[WC] MoTi in R-3m, No. 166: cell volume per atom = 15.8 A^3/atom
[PBEsol] Cr2NF in R-3m (remark: doubtful): cell volume per atom = 10.2 A^3/atom